LAK run on 1T-HfS2, Br-for-S substitution (BrS), -3% biaxial strain in the (0001) plane, 1/18 doping (remark: doubtful: it includes the strain energy of another functional's geometry) finished: substitution energy = 0.46 eV